DFT results

formula	space group	functional	average electron effective mass [m_e]
Ti3S5O	P31m	rVV10	1.11